{"formula": "Sr2Ir3AgSn4", "sg": "P-4m2, tetragonal", "case": "Ir_Sn^0 (site 2 of 3), supercell of 30 atoms", "xc": "rev-vdW-DF2", "density of states N(E) averaged over approximately E_F ± 0.4 eV [states/eV per atom]": 0.661}
{"formula": "MgLa2Au3Ga4", "sg": "P-4m2", "case": "neutral Mg interstitial, 30-atom cell", "xc": "HSE06", "density of states N(E) averaged over approximately E_F ± 0.4 eV [states/eV per atom]": 0.339}